Task: estimate the RPBE//r2SCAN+rVV10 result for the reaction Mg(CH3)* + F* → Mg vacancy + MgF(CH3)(g) at a top Mg atom (originally bonded to 3 O and 3 F) on fluorinated MgO(111), with 13.1 F per nm² (1.22 nm² cell) (remark: not checked against measurements).
Answer: E_des of the etch product 3.82 eV

Q: What does r2SCAN molecular dynamics give for one impact of a neutral 5 eV H atom on reconstructed F-terminated amorphous Al2O3 (incidence along the surface normal, impact parameter 1.32 Å with respect to F at height 0.7 Å and 1.45 Å with respect to Al at depth 0.5 Å, surface temperature 0 K, depth counted downward from the top host atom) (remark: one trajectory, not a mean; a learned potential made the glass)?
A: The distance from the impinging particle to its closest neighbor after 13.6 fs of simulation time is 0.97 Å, the distance from the impinging particle to its closest neighbor after 14.8 fs of simulation time is 0.90 Å, the distance from the impinging particle to its closest neighbor after 19.1 fs of simulation time is 1.61 Å, the distance from the impinging particle to its closest neighbor after 23.7 fs of simulation time is 1.82 Å, the distance from the impinging particle to its closest neighbor after 32.5 fs of simulation time is 1.49 Å and the distance from the impinging particle to its closest neighbor after 37.2 fs of simulation time is 2.66 Å.

Q: What does r²SCAN give for Ge in solid solution in Pd2Si (space group P-62m, #189) (chemical-potential range limited by precipitation of the pure elements or by vacancies forming spontaneously, without other compounds as competing phases) (remark: this method missed its lab check; this route is in doubt)?
A: The activation energy for Pd-vacancy-mediated diffusion at equilibrium under Pd-rich conditions, referenced to the most stable site is 5.85 eV and the equilibrium Ea for Pd-vacancy-assisted diffusion from the ground-state site, Si-rich is 1.71 eV.

Q: What does PBEsol ΔSCF on r2SCAN+rVV10 geometries give for a surface Mo atom (bonded to 10 Mo, and to N of the adsorbate; 0.2 Å above the adsorbate-free surface's top heavy atom; one of 3 alike) beside intact adsorbed Ta(NtBu)(NEt2)3 on adsorbate-free Mo(110) (surface coverage 0.65 nm⁻²) (remark: its lab check passed, but had no case like this)?
A: The Mo 3d5/2 core-level binding energy relative to EF (calibrated against one experimental peak) is 227.82 eV and the Mo 3d5/2 CLS relative to the substrate component is -0.07 eV.

Q: What does r²SCAN give for a substitutional nitrogen impurity (N_O) in an amorphous oxide of Ga and Zn in the atomic ratio 5:1 (mean across sites) (remark: a learned potential made the glass; not checked against measurements, and a related check on crystals missed; a single hole may be bound too weakly)?
A: The (+/0) charge transition level below the CBM is 1.46 eV, the (0/−) charge transition level below the CBM is 1.17 eV, the (+/0) charge transition level above the VBM is 0.76 eV and the (0/−) charge transition level above the VBM is 1.05 eV.

Task: estimate the PBEsol ΔSCF on r2SCAN+rVV10 geometries result for an O atom (in C7H12HfNO; bonded to H and Hf, and to Hf of the surface) of the adsorbed product of the step O-Hf(C5H5)(NMe2)2* + H2O → O-Hf(C5H5)(NMe2)(OH)* + HNMe2 (earlier: HfCp(NMe2)3 binds at O-H and loses NMe2 as HNMe2) on hydroxylated monoclinic HfO2 (001) facet with 7.6 μ-OH groups per nm² (surface coverage 0.95 nm⁻²) (remark: its lab check passed, but had no case like this; the product may have lower forms).
Answer: O 1s binding energy (referenced to the vacuum level of the adsorbate-free surface, calibrated to one measured line) 536.82 eV and O 1s CLS relative to the substrate component 1.42 eV

Task: estimate the RPBE ΔSCF on r2SCAN+rVV10 geometries result for a Ni atom (bonded to 4 C, and to 3 Ru of the surface) of intact adsorbed NiCp2 on adsorbate-free Ru(0001) (surface coverage 0.99 nm⁻²) (remark: its lab check passed, but had no case like this; partly dissociated, with a bond stretched by over 18%; its calibration, in a metal, may not carry over; less sure for a transition metal in a compound).
Answer: Ni 2p3/2 core-level binding energy relative to EF (calibrated against one experimental peak) 852.55 eV

Task: estimate the r2SCAN ΔSCF on r2SCAN+rVV10 geometries result for a surface Al atom (bonded to 9 Al, and to C of the adsorbate; 0.1 Å above the adsorbate-free surface's top heavy atom) beside the adsorbed product of the step CoCp(CO)2 → Co(C5H5)(CO)* + CO* on adsorbate-free Al(111) (surface coverage 0.91 nm⁻²) (remark: its lab check passed, but had no case like this; the product may have lower forms).
Answer: Al 2p3/2 core-level binding energy relative to EF (calibrated against one experimental peak) 72.92 eV, Al 2p3/2 CLS relative to the substrate component 0.27 eV, Al 2p3/2 XPS shift due to initial-state effects, measured from the substrate's own peak 0.16 eV and final-state relaxation term in BE(Al 2p3/2) − BE(substrate Al 2p3/2) 0.11 eV

Task: estimate the PBEsol on r2SCAN geometries result for Nb in solid solution in WSi2 (space group I4/mmm, #139) (chemical-potential range limited by precipitation of the pure elements or by vacancies forming spontaneously, without other compounds as competing phases) (remark: not checked against measurements; may not be converged with the cell's size; this route is in doubt).
Answer: activation energy for interstitial diffusion at equilibrium under W-rich conditions, referenced to the most stable site 10.04 eV and activation energy for interstitial diffusion at equilibrium under Si-rich conditions, referenced to the most stable site 11.38 eV

Q: What does r2SCAN+rVV10 give for the reaction In-O-H* + TiCl4 → In-O-TiCl3* + HCl (next cycle's ligand exchange; following O-H* + InMe3 → O-InMe2* + CH4 and then O-InMe2* + H2O → O-InMe(OH)* + CH4 and then O-InMe(OH)* + H2O → O-In(OH)2* + CH4; the grafted In is bonded to one O and one OH of the surface) on α-cristobalite SiO2(101) with 4.9 single silanols per nm² (1.63 nm² cell) (remark: other bonds change too; the starting surface has a lower form)?
A: The final-state Ti–O bond length (new bond) is 1.71 Å.

Task: estimate the HSE06 on r2SCAN geometries result for an O atom (bonded to 1 In, 1 Ga and 1 Zn at 1.86 to 2.11 Å) in amorphous In-Ga-Zn oxide (In:Ga:Zn = 2:3:1) (defect-free, quenched sample 7) (remark: such values missed their lab check; a learned potential made the glass).
Answer: ¹⁷O quadrupolar coupling constant C_Q 5.43 MHz

Q: What does r²SCAN give for Cu diffusion in bulk fcc Rh (remark: this method missed its lab check)?
A: The migration energy of the Cu–vacancy pair on Rh sites is 1.65 eV.

Q: What does HSE give for Mg on Al's site next to Mg on Al's site in wurtzite AlN (space group P63mc) (charge +1, spin 3/2, about C1 symmetry, nucleus: N with 3 Al at 1.86 to 1.89 Å and 1 Mg at 2.01 Å, 3.18 Å from the atom with the most spin)?
A: The isotropic ¹⁴N hfcc is 2.42 MHz, the axial part b of the ¹⁴N hyperfine interaction (A∥ = a_iso + 2b) is 3.39 MHz, the ¹⁴N quadrupole coupling constant e²qQ/h is 1.35 MHz, the asymmetry parameter of the electric-field-gradient (EFG) tensor is 0.25, the integrated spin magnetization in the atom's Voronoi volume is 0.210 electrons and the integrated s spin density inside the atomic PAW sphere is 0.006 electrons.

Q: What does r²SCAN give for Zn incorporated on the Ti sublattice in anatase TiO2 (space group I4_1/amd, #141) (total magnetic moment 1 μB for q = +1 and 0 μB for q = 0) (remark: the same atoms are lower as another defect; such barriers missed their lab check, and real ones can be far lower)?
A: The classical electron capture barrier at charge +1 from the configuration coordinate diagram is 0.25 eV.

Task: estimate the r2SCAN+rVV10 result for the reaction Ca-O + NH3 → Ca-NH2 + H-O of one molecule with one Ca-O bond in a-CaMgSi2O6 (at one typical 2.41 Å bond of the attacked CaO7 unit, leaving-group O attached to 1 Si and 3 Ca, its other bonds at 98°, 101° and 161° to this one) (remark: this method missed its lab check on reaction energies; a learned potential made the glass; other bonds change too; the search is unsure in glasses with a metal; the attacked bond doesn't fully break; includes a lasting rearrangement of the glass).
Answer: ΔG of reaction at 25 °C, 1 bar per gas 1.87 eV, ΔG of reaction at 400 °C, 1 bar per gas 2.48 eV and ΔG of reaction at 900 °C, 1 bar per gas 3.26 eV

Q: What does HSE give for C incorporated on the Sb sublattice in stibnite Sb2S3 (space group Pnma, #62) (substitutional on Wyckoff letter c (multiplicity 4), sulfur coordination number 5, mean neighbour distance 2.70 Å) (remark: a charge may not be stable; not checked against measurements)?
A: The zero-phonon line for hole capture in charge state -1 is 1.57 eV, the reorganization energy for hole capture by the q = -1 defect is 0.34 eV, the mean phonon energy of the q → q + 1 hole-capture transition with q = -1 is 35 meV, the lower limit on the Huang–Rhys factor for hole capture by a center of charge -1 is 9.7, the classical activation barrier to radiationless hole capture at a centre of charge -1 is 1.13 eV and the luminescence band maximum for radiative capture of a hole by the defect with charge -1 is 1.23 eV.

Q: What does PBEsol on r2SCAN geometries give for vacancy-mediated migration of Au in Ta2C (space group P-3m1, #164) (Ta sublattice, paired with V_Ta, rich limits at the elemental references or the onset of spontaneous vacancy formation, other compounds not considered) (remark: the same calculation in r2SCAN missed its lab check; diffusion in real samples may be far faster)?
A: The Ea for diffusion, equilibrium cv, Ta-rich is 7.53 eV and the Ea for diffusion, equilibrium cv, C-rich is 6.53 eV.

Q: What does RPBE on r2SCAN geometries give for B_W in a-W64B20N16 (mean value over the sites sampled) (remark: not checked against measurements; a learned potential made the glass; only 1 site gave a value; sites were chosen for an easy hop of the host's atom)?
A: The binding energy of the solute–V_W pair at neighbouring sites (positive = bound) is 0.16 eV and the difference in vacancy-mediated diffusion activation energy from W self-diffusion, taken as barrier difference less vacancy binding energy is 0.12 eV.

Q: What does PBEsol on HSE06 geometries give for W incorporated on the Ga sublattice in β-Ga2O3 (charge +1, spin 1, on the Ga site with 6 O at a mean 2.00 Å, about C1 symmetry, nucleus: Ga with 4 O at 1.82 to 1.87 Å, 3.36 Å from the atom with the most spin) (remark: the isotropic part lacks core polarization)?
A: The Fermi contact term for ⁶⁹Ga is 47.5 MHz and the axial hyperfine coupling constant b of ⁶⁹Ga (with A∥ = a + 2b) is 1.72 MHz.

Task: estimate the rev-vdW-DF2 result for the reaction Ni(dmap)2* → Ni(CH3N(CH3)CH2C(CH3)O)(dmap)* + H* on Ni/Si-terminated NiSi(111) precovered with 3.9 CH3 per nm² (1.54 nm² cell, dmap: 1-dimethylamino-2-propoxide) (remark: this method missed its lab check on clean surfaces' barriers; the barrier may be far too high, as the path may not begin at the reactant's lowest pose; the layer rearranges into a higher form than its reference, and a lower one may exist; the clean surface was searched harder than the layer; it binds differently on the clean surface).
Answer: ΔETS relative to the clean surface (gas-phase reference for both) 3.52 eV

Q: What does HSE06 on r2SCAN geometries give for a Ga atom (bonded to 5 O at 1.86 to 2.04 Å) in amorphous Ga-Zn oxide (Ga:Zn = 2:1) (defect-free, quenched sample 7) (remark: such values missed their lab check; a learned potential made the glass)?
A: The C_Q(⁷¹Ga) is -20.0 MHz.

Q: What does r2SCAN on HSE06 geometries give for a pair made of the B vacancy and an interstitial H atom in zinc-blende BN (charge 0, spin 1, about C3v symmetry, nucleus: N with 1 H at 1.02 Å and 3 B at 1.55 Å, 2.76 Å from the atom with the most spin) (remark: in a test radical the isotropic part was over 25% off the all-electron value)?
A: The isotropic ¹⁴N hfcc is -2.45 MHz and the axial part b of the ¹⁴N hyperfine interaction (A∥ = a_iso + 2b) is -0.25 MHz.

Task: estimate the r2SCAN with half a core hole result for an O atom (neighbours Zn at 1.82 Å (which has 3 O), In at 2.10 Å (5 O), In at 2.23 Å (5 O); 3.91 Å from the defect) at an O vacancy (charge 0; the missing O was bonded to 3 In and 1 Ga; nearest metals In at 2.0 Å, Ga at 2.0 Å, In at 2.2 Å, In at 2.5 Å and Zn at 3.5 Å) in low-density non-crystalline InGaZnO4 (mass density 4.75 g/cm³) (convolved with a 1 eV broadening function, energies calibrated on the observed peak of ZnO) (remark: such values missed their lab check; a learned potential made the glass).
Answer: onset energy of the oxygen K-edge NEXAFS spectrum at the 0.25 Mb level 530.39 eV, center of mass of the O K-edge XAS spectrum between 528 and 548 eV 538.60 eV, energy of the 1st of 5 peaks in the oxygen K-edge X-ray absorption spectrum 533.3 eV, O K-edge XAS peak position (peak 2 of 5) 536.5 eV, O K-edge XAS peak energy E_peak (3rd of 5) 538.3 eV and energy of the 4th of 5 peaks in the oxygen K-edge X-ray absorption spectrum 542.4 eV

Q: What does binary-encounter-Bethe (BEB) theory on G0W0 levels//ωB97X-D3(BJ) give for gaseous GeEt3Cl (name: chlorotriethylgermane) (remark: not checked against measurements)?
A: The σ_ion (total, electron impact, 100 eV) is 24.4 Å², the σ_ion (total, electron impact, 200 eV) is 18.8 Å², the σ_ion (total, electron impact, 500 eV) is 10.8 Å² and the σ_ion (total, electron impact, 1000 eV) is 6.47 Å².

Task: estimate the LAK on r2SCAN geometries result for a Zn atom (with a share of the trapped electrons; neighbours O at 2.03, 2.08 and 2.10 Å; nearest metal Zn at 2.44 Å; 1.54 Å from the defect) at an O vacancy (charge 0; the missing O was bonded to 4 Zn; nearest metals Zn at 1.5 Å, Zn at 1.7 Å, Zn at 2.4 Å, Zn at 2.9 Å and Zn at 3.0 Å) in amorphous oxide of Ga and Zn in the atomic ratio 1:5 (remark: such values missed their lab check; a learned potential made the glass; includes a lasting rearrangement of the glass).
Answer: C_Q (e²qQ/h) of ⁶⁷Zn -10.0 MHz and EFG tensor asymmetry 0.59

Task: estimate the r2SCAN+rVV10 result for Y-substituted wurtzite Al0.67Sc0.33N (16.7% cation-site substitution) ((0001) film, εxx = εyy = +3%, single SQS cell (Al24Sc16Y8N48), lowest unconstrained switching pathway found, 48 f.u. switched) (remark: not checked against measurements).
Answer: polarisation switching barrier 22.7 meV per formula unit

Q: What does TASK on r2SCAN geometries give for crystalline BAs (F-43m) containing 6.25 Mg_B impurities per hundred B sites (2.3×10²¹ cm⁻³) (regularly spaced neutral dopants, constrained to the pristine r2SCAN cell, no SO coupling) (remark: not checked against measurements; the Fermi level is uncertain)?
A: The distance of EF below the VB edge is 0.535 eV and the εc − εF is 1.879 eV.

Task: estimate the rev-vdW-DF2//r2SCAN+rVV10 result for the reaction CH3* → CH2* + H* (decomposition of an adsorbed fragment; the group's H moves to a surface P atom that is three or more bonds from its site, and its C atom bonds to a surface Ga atom that is two bonds from its site) at two bonded surface atoms (Ga-CH3 and P-H) on otherwise pristine GaP(110) surface (in-plane supercell area of 1.25 nm²) (remark: not checked against measurements).
Answer: ΔE 2.01 eV and reaction energy (to the product, at the best site found) 1.23 eV

Task: estimate the r²SCAN result for a pair made of C on the Si site and Mg incorporated on the Si sublattice in 4H-SiC (space group P6_3mc, #186) (4H polytype, charge -2, on the Si site with 4 C at 1.88 to 1.89 Å, atom: Mg with 4 C at 2.08 to 2.12 Å, part of the defect).
Answer: net Bader charge on Mg in the ground state 1.56 e

Q: What does RPBE give for a Ge dangling bond back-bonded to three Ge atoms near the GeO2/Ge(001) interface (0.9 Å into the Ge from interface 1, total charge 0, reaction: Ge-H + HCl → Ge-Cl + H2) (remark: one path at one site in one model; not checked against measurements)?
A: The E_rel of the initial state (ref. charge-neutral passivated site alone and free HCl) is 1.06 eV, the energy at the top of the reaction barrier, taking the isolated uncharged passivated site plus HCl in vacuum as zero is 2.63 eV, the final-state energy relative to the isolated neutral passivated site and gas-phase HCl is 1.63 eV and the total-energy change from separated reactants to separated products is 0.57 eV.

Q: What does binary-encounter-Bethe (BEB) theory on G0W0 levels//ωB97X-D3(BJ) give for gaseous LuH2 (name: lutetium dihydride) (remark: not checked against measurements)?
A: The k_ion (Maxwellian electrons, kBT = 2 eV) is 8.4e-16 m³/s, the k_ion (Maxwellian electrons, kBT = 3 eV) is 4.1e-15 m³/s, the k_ion (Maxwellian electrons, kBT = 5 eV) is 1.8e-14 m³/s and the k_ion (Maxwellian electrons, kBT = 10 eV) is 6.4e-14 m³/s.

Q: What does optB88-vdW//rev-vdW-DF2 give for SiF2I2 adsorbed on Si-terminated ZrSi2(021) (axes c < a < b) (remark: the same calculation in rev-vdW-DF2 missed its lab check on binding energies; some starts fell apart, so it may be short-lived)?
A: The harmonic ΔG_ads at 200 °C, 10 Pa is 0.61 eV, the harmonic ΔG_ads at 300 °C, 10 Pa is 0.87 eV and the harmonic ΔG_ads at 400 °C, 10 Pa is 1.12 eV.